rev-vdW-DF2 predicts that the band of the rock of GeH3 bonded to Ge (2 modes per cell) at the reacting site after the step GeH4(g) → GeH3* + H* (at the two atoms of one dimer (bare Ge and bare Ge)) on Si(001)-(2×1):H surface (termination intact outside the sites involved) (cell area 2.4 nm²) (remark: not checked against measurements; the product may have lower forms) has an infrared intensity (per cell, field normal to the surface) of 1.3 km/mol.